Computed values

[LDA] L12 Ni₃Fe (Pm-3m), -3% isotropic strain within the (001) plane (remark: doubtful: it includes the strain energy of another functional's geometry): strain energy = -15.38 meV atom⁻¹